Calculated properties

Q: What does MACE-MPA-0 (machine-learned potential) give for RuCu₈ (space group I4/mmm, #139) (on the lattice of RuNi8)?
A: The lowest zone-center optical phonon frequency (negative if imaginary) is 141.4 1/cm.

Q: What does HISS give for HfVAl₂ (space group I4/mmm, #139)?
A: The lowest zone-center optical phonon frequency (negative if imaginary) is 31.21 1/cm.

Q: What does HSEsol give for Ag₂TlPO₄ (space group I4̄2m, #121)?
A: The lowest zone-center optical phonon frequency (negative if imaginary) is 24.10 1/cm.

Q: What does MACE-MPA-0 (machine-learned potential) give for ordered MgSn₂TeS₀.₅Se₁.₅ (space group Cm, #8)?
A: The lowest zone-center optical phonon frequency (negative if imaginary) is 25.18 1/cm.

Q: What does PBEsol give for Na₂PdF₆ (space group P3̄m1, #164) (at 5 GPa)?
A: The lowest zone-center optical phonon frequency (negative if imaginary) is -123.6 1/cm, the direction-averaged optical dielectric constant is 2.795, the n∞ (orientational average) is 1.672 and the linear birefringence (e-ray index minus o-ray index) is -0.124.

Q: What does PBEsol give for GaInSSe (space group R3m)?
A: The lowest zone-center optical phonon frequency (negative if imaginary) is 51.74 1/cm.

Task: estimate the rVV10 result for GeSnS3Te (space group P3m1) (-1% biaxial strain in the (0001) plane).
Answer: lowest zone-center optical phonon frequency (negative if imaginary) 21.61 1/cm

Q: What does HSE06 give for ZnSiS3 (space group R-3)?
A: The lowest zone-center optical phonon frequency (negative if imaginary) is 73.74 1/cm.

Q: What does rVV10 give for TiHfS4 (space group P-6m2)?
A: The lowest zone-center optical phonon frequency (negative if imaginary) is 23.65 1/cm.

Q: What does PBEsol give for NiAs-type NbS (space group P63/mmc)?
A: The lowest zone-center optical phonon frequency (negative if imaginary) is 155.3 1/cm.

Q: What does HSE06+D3(BJ) give for ZrSnPtS₆ (space group P3m1, #156)?
A: The lowest zone-center optical phonon frequency (negative if imaginary) is 31.20 1/cm.

Q: What does PBEsol give for PbRhCl6 (space group R-3m) (on the lattice of BaRhCl6)?
A: The lowest zone-center optical phonon frequency (negative if imaginary) is -47.43 1/cm.